A (010) slab of Y2ScNbO7 (Cm) (14.4 Å slab) was studied in SevenNet-l3i5 (machine-learned potential), where its surface formation energy equals 1.2 J/m2.

Within SevenNet-l3i5 (machine-learned potential), InAlO3 (C2/m) is found to have a wavenumber of the lowest-lying optical phonon at the Brillouin zone centre (negative if imaginary) of 76.71 cm⁻¹.

YScTa2O8 (P2) was studied in GGA-PBEsol, where its formation energy from the elements equals -3.3 eV per atom.

The (100) surface of Sc4YN5 (C2/m) (4.7 Å film) was studied in r²SCAN, where its surface formation energy equals 3.4 J/m2.

Within r²SCAN, a (001) slab of Pt3Ag2 (C2/m) (4.5 Å slab) is found to have a work function Φ of 4.3 eV.

Within PET-MAD-S 1.6 (machine-learned potential), a Br substitutional on Te (Br_Te) in TaMoS2Te2 (P-6m2) (on 1 of 8 sublattice sites) (remark: doubtful: it includes the strain energy of another functional's geometry) is found to have a substitutional energy of -1.2 eV.

A neutral vacant Si site (Va_Si) in TiSiO4 (P-6m2) (periodic cell with 36 atoms) was studied in GGA-PBEsol, where its total spin magnetic moment of the cell equals 4 μB and its largest on-site spin moment equals 0.809 μB.

A (010) slab of Ga3AlAs2Bi2 (Cm) (8.6 Å slab) was studied in PET-MAD-S 1.6+D3(BJ) (machine-learned potential), where its surface formation energy equals 0.6 J/m2.